Calculated properties

* NaRuO2 (C2/m): DFT (r2SCAN) D_calc 6.02 g/cc, energy relative to competing phases 62 meV atom⁻¹, crystal binding energy relative to isolated atoms 4.57 eV per atom, DOS(E_F) 0.11 per eV per atom